DFT results

Ga2PSb (R3m), on the lattice of In2PSb | PET-MAD-S 1.6 (machine-learned potential) | lowest zone-center optical phonon frequency (negative if imaginary) 68.11 1/cm
ordered GaTe0.25Se0.25S0.5, free-standing 2D crystal, isotropic in-plane strain of +4% | PBE0@PBE (remark: doubtful) | electron affinity (EA) 4.20 eV
rutile VO2 (P42/mnm) | RPBE | DOS near EF (about ±0.2 eV) 0.535 states/eV per atom | spin polarization P close to the Fermi level 99.90 % | maximum atom-resolved spin moment 1.082 Bohr magnetons
ordered Mg0.75Zn0.25O (Pm-3m, No. 221), +2.25% [001]/[110] shear strain | rigid-ion Morse (force field) | E(ε) − E(0) 1.626 meV/atom | τ 2.462 GPa
CsKNiF6 (F-43m, No. 216) | PBEsol | calculated electronic band gap 1.74 eV
Ca2AlTaO6 (I4/m, No. 87), 8 GPa | HSE06@PBE | calculated electronic band gap 6.09 eV
CaLaPd4Ge4 (C2/m), -1.5% uniaxial strain along [010] | PBE | DOS near EF (about ±0.2 eV) 0.550 states/eV per atom
ordered Cd0.5Zn0.5SnO3 (R3, No. 146) | LDA | harmonic average of the effective mass of holes over crystal directions 2.674 m_0
Sc2F3Br3 (R3) | SevenNet-0+D3(BJ) (machine-learned potential) | average volume per atom 22.9 A^3/atom
Ga3PAs2 (Cm, No. 8), ordered, space group Cm | GW (G₀W₀@PBE) | calculated electronic band gap 1.67 eV
LaCu2Si2 (I4/mmm, No. 139) | PET-OMAD-S (machine-learned potential) | average volume per atom 16.5 A^3/atom
L10 MnGa (P4/mmm) | MACE-MPA-0 (machine-learned potential) | E_form -0.16 eV per atom